formula  system  theory  remark  Rice–Wang change in the work of separation per antisite atom on the TaN fracture surface (negative if embrittling) [eV]
Si substituting for Ni at the coincidence interface of Si-terminated NiSi2(111) with Ta-terminated WC-type TaN(0001)  Γ = 1/0.88 nm⁻² (antisite atoms), 7:12 surface-cell registry, azimuthal rotation 10.9°, TaN strained -1% and -1%  RPBE  the same calculation in r2SCAN missed its lab check; an idealized interface, with no sites tried inside the TaN; the conductor would break within itself first  0.02